DFT (r2SCAN) run on ordered Hg0.6Zn0.4Se (#160) finished: lowest optical phonon frequency at Γ (imaginary shown as negative) = 16.07 cm⁻¹
MACE-MPA-0 (machine-learned potential) run on LaCo2BGe (#107) (remark: without LO-TO splitting) finished: highest phonon wavenumber at q = 0 (without LO–TO splitting) = 467 cm⁻¹